First-principles data

| compound | space group | case | method | remark | result |
|---|---|---|---|---|---|
| Ta4SeS11 | Pm, No. 6 | - | r2SCAN+D3(BJ) | - | lattice constant a 9.468 Å; lattice constant b 3.394 Å; lattice constant c 9.821 Å; density 6.356 g/cm³; mean distance to the nearest neighbour 2.469 Å; β of the conventional cell 107.0 ° |
| V5Mo3 | P4/mmm, No. 123 | - | DFT (PBEsol) | without LO-TO splitting | highest zone-center phonon frequency 305 cm⁻¹ |
| Tl5Cl3Br2 | C2/m | - | vdW-DF2 | - | hole mass (harmonic mean over directions) 0.582 m_e |
| FeCoPd2AsP | I212121, No. 24 | - | hybrid DFT (HSE06) | - | volume 13 Å³ per atom |
| InAl2N3 | Cc, No. 9 | (010) surface plane, thickness t = 14.6 Å | r2SCAN+D3(BJ) | - | ionization potential 5.3 eV |
| TiNb2Ga3 | P2/m, No. 10 | - | TM | - | density of states within about 0.4 eV of the Fermi level 0.484 states/eV per atom |
| corundum-type Ti2O3 | R-3c, No. 167 | cadmium replacing titanium, 1 in every 16 substituted | MS-PBEl | - | density of states within about 0.4 eV of the Fermi level 0.416 states/eV per atom |
| AgCu2Al | P4mm, No. 99 | (110) surface plane, thickness t = 10.9 Å | DFT (r2SCAN) | - | work function 4.7 eV |